NiSi (Pnma, orthorhombic), silicon-on-nickel-site plus nickel monovacancy pair by RPBE (remark: the same calculation in r2SCAN missed its lab check on diffusion in compounds; a lower path may exist) → migration barrier along c 2.10 eV, Q∥c (formation plus migration), stoichiometric crystal at 300 °C 5.26 eV, migration barrier along the c axis relative to the lowest metastable state on the path 2.00 eV
ordered Sc0.125Al0.875N (Cm, monoclinic), interstitial Ta atom, an ordered alloy by DFT-r2SCAN (remark: this charge state isn't settled) → nearest-neighbor Ta-N distance (charge state +2) 2.18 Å, nearest-neighbor Ta-N distance (charge state +1) 2.17 Å
amorphous indium gallium zinc oxide with an atomic ratio of In:Ga:Zn = 1:1:4, O atom (neighbours Ga at 1.84 Å (which has 4 O), Zn at 1.93 Å (4 O), In at 2.14 Å (5 O); H at 2.13 Å; 2.13 Å from the defect) at an O vacancy holding two H (charge +1; as two H on metals; the missing O was bonded to 2 In and 2 Zn; nearest metals Zn at 2.0 Å, In at 2.0 Å, Zn at 2.2 Å, In at 2.9 Å and Ga at 3.0 Å) by DFT-r2SCAN (remark: a learned potential made the glass; the structure isn't a minimum in HSE06; this form is never the stable one in HSE06) → s-orbital spin population in the atom's PAW sphere 0.005 electrons, on-site p spin magnetisation within the PAW radius 0.108 electrons
a-SiO2 slab with 4.1 surface OH per nm², Mo(C6H6)2 adsorbed on a full inhibitor layer of (dimethylamino)trimethylsilane (bound by SiMe3(NMe2) + H* → SiC3H9* + C2H7N; 2.8 per nm²), less one molecule per cell,, 1.45 nm² cell, gas at 10 Pa by transition-state theory on HSE06-D3(BJ)//r²SCAN+rVV10 (remark: not checked against measurements; a structure isn't fully relaxed; one patch of a glass that a learned potential made; the slab has a lower form; with estimated vibrations) → common logarithm of the fraction of sites occupied by the intact molecule at equilibrium at 250 °C, disregarding reactions -5.7
1T-HfS2 (P-3m1), interstitial F by r²SCAN+rVV10 → nearest-neighbor F-Hf distance (charge state +1) 2.08 Å, nearest-neighbor F-Hf distance (charge state -1) 2.16 Å
a-HfO2 slab with 6.7 surface OH per nm², methoxo(methyl)bis(methylcyclopentadienyl)hafnium adsorbed on a full inhibitor layer of trimethoxy(propyl)silane (bound by Si(nPr)(OMe)3 + H* → SiC5H13O2* + CH4O; 2.5 per nm²), less one molecule per cell,, 1.19 nm² cell by optB88-vdW//r²SCAN+rVV10 (remark: not checked against measurements; one patch of a glass that a learned potential made) → adsorption energy for molecular (undissociated) adsorption, negative if favourable -1.37 eV
β-Ga2O3 (C2/m), interstitial C, charge +2, C1 symmetry by RPBE at r²SCAN's lattice → average distance between the defect C atom and 2 neighboring O atoms 1.295 Å
amorphous indium gallium zinc oxide with an atomic ratio of In:Ga:Zn = 1:3:6, O atom (bonded to 1 Ga and 2 Zn; to 1 Ga and 3 Zn without the defect; 3.33 Å from the defect) at an O vacancy (charge +2; the missing O was bonded to 1 Ga and 3 Zn; nearest metals Zn at 2.0 Å, Zn at 2.5 Å, Zn at 2.7 Å, Ga at 2.8 Å and Ga at 3.1 Å) by LAK on r²SCAN geometries (remark: such values missed their lab check; a learned potential made the glass; includes a lasting rearrangement of the glass) → ¹⁷O quadrupole coupling C_Q (eQV_zz/h) 4.21 MHz